HSE06 run on tetragonal Ag₂Ba₂NiO₂Se₂ (space group I4/mmm, No. 139) finished: calculated Eg (direct) = 1.52 eV
r2SCAN run on tetragonal Fe₂Zn (space group I4₁/amd, No. 141) finished: ħω_p (intraband, unscreened) = 4.86 eV, minimum Drude plasma frequency over polarization directions = 4.29 eV, lowest volume plasmon energy Ep = 15.87 eV, localized surface plasmon resonance quality factor −ε1/ε2 at 633 nm = 0.41, fraction of incident sunlight absorbed by an opaque specimen = 34 %, visible light transmittance of a 10 nm film = 25 %
r2SCAN run on cubic Ba₄CrO₁₂Sn₃ (space group Im3̄m, No. 229), 119Sn Mössbauer effect finished: isomer shift (IS) at the Sn site relative to CaSnO₃ or SnO₂ = 0.05 mm/s, Sn Mössbauer ΔEQ = -0.31 mm/s, main component Vzz of the EFG tensor at Sn = 3.74 ×10²¹ V/m², asymmetry parameter of the electric field gradient at Sn = 0.04
r2SCAN+U run on monoclinic Cr₂O₉Sr₃Ti (space group C2, No. 5) finished: B0 = 186 GPa